Calculated properties

## orthorhombic WRh2 (space group Pnma)
r2SCAN results
imaginary part of the dielectric constant due to interband transitions at 0.5 eV: 98
imaginary part of the dielectric constant due to interband transitions at 0.75 eV: 70
imaginary part of the dielectric constant due to interband transitions at 1 eV: 52
imaginary part of the dielectric constant due to interband transitions at 1.25 eV: 43
imaginary part of the dielectric constant due to interband transitions at 1.5 eV: 41
imaginary part of the dielectric constant due to interband transitions at 2 eV: 39

## LaMgGaGe2 (space group P3m1)
r2SCAN results
imaginary part of the dielectric constant due to interband transitions at 3 eV: 19
imaginary part of the dielectric constant due to interband transitions at 5 eV: 7.8